{"compound": "gas-phase dissociative ionization e⁻ + Hf(NH2)2(NMe2)2 → Hf(NH2)2(NMe2) + NMe2⁺ (rearranged) + 2 e⁻", "method": "PBE0-D3(BJ)//ωB97X-D3(BJ)", "remark": "not checked against measurements", "thermochemical threshold energy at 0 K [eV]": 9.76}
{"compound": "gas-phase dissociative ionization e⁻ + RhCp(vtms) → Rh(vtms) + Cp⁺ + 2 e⁻", "system": "vtms: vinyltrimethylsilane", "method": "ωB97M-V//ωB97X-D3(BJ)", "remark": "not checked against measurements", "thermochemical threshold energy at 0 K [eV]": 11.80}
{"compound": "gas-phase DEA channel Ru(CO)4(py) + e⁻ → Ru(CO)4⁻ + py", "system": "py: pyridine", "method": "PBE0-D3(BJ)//ωB97X-D3(BJ)", "remark": "not checked against measurements", "thermochemical threshold energy at 0 K [eV]": -0.87}
{"compound": "gas-phase dissociative ionization e⁻ + SnMe2(tBu) → SnMe(tBu)⁺ + CH3 + 2 e⁻", "method": "CCSD(T)//ωB97X-D3(BJ)", "remark": "not checked against measurements", "thermochemical threshold energy at 0 K [eV]": 8.99}
{"compound": "gas-phase ion-pair formation e⁻ + GeMe2(NMe2) → GeMe2⁻ + NMe2⁺ (rearranged) + e⁻", "method": "PBE0-D3(BJ)//ωB97X-D3(BJ)", "remark": "not checked against measurements", "thermochemical threshold energy at 0 K [eV]": 7.34}
{"compound": "gas-phase dissociative ionization e⁻ + S(NHMe)(NEtMe) → S(NHMe) + NEtMe⁺ (rearranged) + 2 e⁻", "method": "CCSD(T)//ωB97X-D3(BJ)", "remark": "not checked against measurements", "thermochemical threshold energy at 0 K [eV]": 7.38}
{"compound": "the gas-phase dissociative ionization e⁻ + InH(NMe2)2 → In(NMe2)2 + H⁺ + 2 e⁻", "method": "CCSD(T)//ωB97X-D3(BJ)", "remark": "not checked against measurements", "thermochemical threshold energy at 0 K [eV]": 16.57}
{"compound": "gas-phase dissociative ionization e⁻ + HiPr-fmd → CH3CHNCHNHCH(CH3)2 + CH3⁺ + 2 e⁻", "system": "parent molecule: N,N'-diisopropylformamidine", "method": "CCSD(T)//ωB97X-D3(BJ)", "thermochemical threshold energy at 0 K [eV]": 13.14}
{"compound": "gas-phase dissociative electron attachment e⁻ + Y(NH2)(NEtMe)2 → Y(NEtMe)2 + NH2⁻", "method": "ωB97M-V//ωB97X-D3(BJ)", "remark": "not checked against measurements", "thermochemical threshold energy at 0 K [eV]": 3.59}
{"compound": "gas-phase dissociative ionization e⁻ + Te(NEtMe)2 → Te(NEtMe)⁺ + NEtMe + 2 e⁻", "method": "r²SCAN-D4//ωB97X-D3(BJ)", "remark": "not checked against measurements; a ground state's spin is unsure", "thermochemical threshold energy at 0 K [eV]": 8.76}
{"compound": "the gas-phase dissociative ionization e⁻ + MoCl5(OSiMe3) → MoCl4(OSiMe3) + Cl⁺ + 2 e⁻", "method": "r²SCAN-D4//ωB97X-D3(BJ)", "remark": "not checked against measurements", "thermochemical threshold energy at 0 K [eV]": 14.78}
{"compound": "gas-phase dissociative electron attachment e⁻ + La(NHMe)3 → La(NHMe)2 + NHMe⁻", "method": "r²SCAN-D4//ωB97X-D3(BJ)", "remark": "not checked against measurements", "thermochemical threshold energy at 0 K [eV]": 3.21}
{"compound": "gas-phase dissociative ionization e⁻ + Ru(NMe2)2 → Ru(NMe2) + NMe2⁺ (rearranged) + 2 e⁻", "method": "ωB97M-V//ωB97X-D3(BJ)", "remark": "not checked against measurements", "thermochemical threshold energy at 0 K [eV]": 8.54}
{"compound": "gas-phase dissociative electron attachment e⁻ + GaMe3(PH3) → GaMe2(PH3)⁻ (as loosely held pieces) + CH3", "method": "PBE0-D3(BJ)//ωB97X-D3(BJ)", "remark": "not checked against measurements", "thermochemical threshold energy at 0 K [eV]": 2.38}
{"compound": "gas-phase ion-pair formation e⁻ + PdCpH → PdCp⁺ + H⁻ + e⁻", "method": "CCSD(T)//ωB97X-D3(BJ)", "remark": "not checked against measurements", "thermochemical threshold energy at 0 K [eV]": 8.79}
{"compound": "the gas-phase dissociative electron attachment e⁻ + MgCp(OtBu) → Mg(OtBu) + Cp⁻", "method": "B2GP-PLYP-D3(BJ)//ωB97X-D3(BJ)", "remark": "not checked against measurements", "thermochemical threshold energy at 0 K [eV]": 1.70}
{"compound": "gas-phase ion-pair formation e⁻ + SnMe3(NCO) → SnMe3⁺ + NCO⁻ + e⁻", "method": "CCSD(T)//ωB97X-D3(BJ)", "remark": "not checked against measurements", "thermochemical threshold energy at 0 K [eV]": 7.06}
{"compound": "gas-phase ion-pair formation e⁻ + V(NMe2)3 → V(NMe2)2⁻ + NMe2⁺ (rearranged) + e⁻", "method": "B2GP-PLYP-D3(BJ)//ωB97X-D3(BJ)", "remark": "not checked against measurements; a ground state's spin is unsure", "thermochemical threshold energy at 0 K [eV]": 8.64}
{"compound": "gas-phase dissociative ionization e⁻ + Pt(CO)3(CNMe) → Pt(CO)3⁺ + CNMe + 2 e⁻", "system": "CNMe: methyl isocyanide", "method": "r²SCAN-D4//ωB97X-D3(BJ)", "remark": "not checked against measurements", "thermochemical threshold energy at 0 K [eV]": 9.73}
{"compound": "electron-impact ion-pair formation from gas-phase Ir(allyl)(CO)2 giving Ir(CO)2⁻ and allyl⁺, with the electron scattered", "method": "CCSD(T)//ωB97X-D3(BJ)", "remark": "not checked against measurements", "thermochemical threshold energy at 0 K [eV]": 9.47}
{"compound": "gas-phase dissociative electron attachment e⁻ + LaCp2(SH) → LaCp(SH) + Cp⁻", "method": "ωB97M-V//ωB97X-D3(BJ)", "remark": "not checked against measurements", "thermochemical threshold energy at 0 K [eV]": 2.79}
{"compound": "gas-phase dissociative ionization e⁻ + TeCl(OtBu) → Te(OtBu) + Cl⁺ + 2 e⁻", "method": "CCSD(T)//ωB97X-D3(BJ)", "remark": "not checked against measurements", "thermochemical threshold energy at 0 K [eV]": 15.63}
{"compound": "gas-phase dissociative ionization e⁻ + La(NMe2)2(OH) → La(NMe2)(OH) + NMe2⁺ (rearranged) + 2 e⁻", "method": "B2GP-PLYP-D3(BJ)//ωB97X-D3(BJ)", "remark": "not checked against measurements", "thermochemical threshold energy at 0 K [eV]": 9.11}
{"compound": "gas-phase dissociative ionization e⁻ + SeMePh → SePh + CH3⁺ + 2 e⁻", "method": "CCSD(T)//ωB97X-D3(BJ)", "remark": "not checked against measurements", "thermochemical threshold energy at 0 K [eV]": 12.33}
{"compound": "dissociative ionization of gas-phase AlH2(NiPr2) by electron impact to give AlH(NiPr2)⁺ + H + 2e⁻", "method": "CCSD(T)//ωB97X-D3(BJ)", "remark": "not checked against measurements", "thermochemical threshold energy at 0 K [eV]": 9.53}
{"compound": "the gas-phase dissociative ionization e⁻ + Ta(CH2SiMe3)Cl4 → TaCl4⁺ + CH2SiMe3 + 2 e⁻", "method": "r²SCAN-D4//ωB97X-D3(BJ)", "remark": "not checked against measurements", "thermochemical threshold energy at 0 K [eV]": 9.52}
{"compound": "gas-phase dissociative electron attachment e⁻ + GaMe2(SiCl3) → GaMe(SiCl3)⁻ + CH3", "method": "CCSD(T)//ωB97X-D3(BJ)", "remark": "not checked against measurements", "thermochemical threshold energy at 0 K [eV]": 0.86}
{"compound": "gas-phase ion-pair formation e⁻ + guan → (CH3)2CHNCNCH(CH3)2⁻ + NMe2⁺ (rearranged) + e⁻", "system": "parent molecule: the neutral radical of the N,N'-diisopropyl-2-dimethylamidoguanidinato ligand", "method": "ωB97M-V//ωB97X-D3(BJ)", "remark": "not checked against measurements", "thermochemical threshold energy at 0 K [eV]": 6.98}
{"compound": "gas-phase DEA pathway of Co(CO)(NO)(N2) with Co(CO)(NO)⁻ as the ionic fragment and N2 as the neutral fragment", "method": "CCSD(T)//ωB97X-D3(BJ)", "remark": "not checked against measurements; some of this molecule's thresholds have a large triples correction", "thermochemical threshold energy at 0 K [eV]": -0.71}
{"compound": "gas-phase dissociative ionization e⁻ + ScCl2(NHtBu) → ScCl(NHtBu)⁺ + Cl + 2 e⁻", "method": "PBE0-D3(BJ)//ωB97X-D3(BJ)", "remark": "not checked against measurements", "thermochemical threshold energy at 0 K [eV]": 11.03}
{"compound": "the gas-phase ion-pair formation e⁻ + LaCl3(CO) → LaCl2(CO)⁺ + Cl⁻ + e⁻", "method": "r²SCAN-D4//ωB97X-D3(BJ)", "remark": "not checked against measurements", "thermochemical threshold energy at 0 K [eV]": 7.58}
{"compound": "the gas-phase dissociative electron attachment e⁻ + Zr(SiH3)(NMe2)3 → Zr(NMe2)3 + SiH3⁻", "method": "r²SCAN-D4//ωB97X-D3(BJ)", "remark": "not checked against measurements", "thermochemical threshold energy at 0 K [eV]": 1.42}